DFT results

At the r²SCAN+rVV10 level, an Al atom (bonded to N, and to 3 Ru of the surface) of intact adsorbed AlH3(NMe3) on adsorbate-free Ru(0001) (adsorbed at an areal density of 0.99/nm²) shows a length of the Al–N bond of 1.98 angstrom, a d(Al–Ru_surf) of 2.42 angstrom and a z − z(top heavy atom of the adsorbate-free surface) of 1.8 angstrom.